DFT results

At the LDA level, trigonal BaIrPtO₆ (space group #149) shows a magnetization M of 0.3 Bohr magnetons per atom. According to r2SCAN, Co6CuAg (space group Pmm2) (at 7.5 GPa) has a magnetization M of 1.4 Bohr magnetons per atom. According to PBEsol, orthorhombic Nd₂Cu₂Cd (space group #71) has a magnetization M of 1.5 Bohr magnetons per atom. At the SCAN+rVV10 level, hexagonal TiFePb (space group #194) (remark: not the ground state; doubtful) shows a magnetization M of 0.6 Bohr magnetons per atom. At the optPBE-vdW level, tetragonal Hf₄MnFe₃ (space group #123) (at 8 GPa) shows a magnetization M of 0.0 Bohr magnetons per atom. Experimentally, Fe3Pt (Cu3Au (L1_2) type, ordered, Pm-3m) has a saturation moment per atom of 2.2 μB (extrapolated to 0 K, magnetization). At the HSE06 level, monoclinic Fe₃Pt (space group #10) shows a magnetization M of 2.4 Bohr magnetons per atom. At the LDA level, LiFePb2O6 (space group I4/m) shows a magnetization M of 0.2 Bohr magnetons per atom. According to PBEsol, cubic CrNbZn₄ (space group #216) has a magnetization M of 0.2 Bohr magnetons per atom. According to PBEsol+U, ilmenite-type manganese metagermanate (space group #148) (-1% biaxial strain in the (0001) plane) has a magnetization M of 0.0 Bohr magnetons per atom. At the PBEsol level, trigonal NbMoCo₈Al₂ (space group #156) shows a magnetization M of 0.2 Bohr magnetons per atom. At the r2SCAN level, triclinic copper metavanadate (CuV₂O₆) (space group #2) (-2% uniaxial strain along [001]) shows a magnetization M of 0.1 Bohr magnetons per atom. According to LDA, Na2MoF6 (space group P-31m) (-0.75% biaxial strain in the (10-10) plane) has a magnetization M of 0.2 Bohr magnetons per atom.